We ran GGA-PBEsol on MgZnNa4Si2Se8 in Amm2, No. 38 (at 2 GPa) (remark: doubtful) and found that its hole effective mass (harmonic mean over directions) is 0.942 m0. When Cr2Co in Fd-3m, No. 227 (on the lattice of Cr2Ru) is calculated with LAK, the magnetic moment is 0.65 μB per atom. We ran PET-MAD-S 1.6 (machine-learned potential) on In2AlBAs4 in Amm2, No. 38 and found that its isotropic shear modulus μ (Hill approximation) is 36.93 GPa, its aggregate Young's modulus Y (VRH) is 93.83 GPa, its VRH Poisson's ratio is 0.270, its empirical-model Hv is 5.577 GPa, its isotropic aggregate VP is 4.773 km s⁻¹ and its polycrystalline transverse sound velocity is 2.678 km s⁻¹. We ran vdW-DF2 on V12Cr2SiGe in Fm-3, No. 202 and found that its density of states N(E) averaged over approximately EF ± 0.4 eV is 1.107 states/eV per atom. We ran MACE-MPA-0+D3(BJ) (machine-learned potential) on Ba3SiSe in Imma and found that its formation energy from the elements is -0.84 eV/atom. We ran HSE on BaSiCl6 in Fm-3m, No. 225 and found that its volume is 36.3 Å³/atom. When InMn4NiSe8 in F-43m, No. 216 is calculated with PET-OMat-S (machine-learned potential), the bulk modulus is 58 GPa. When Ta4Ru5Ag in C2/m is calculated with GGA-PBEsol, the volume is 15.4 Å³/atom.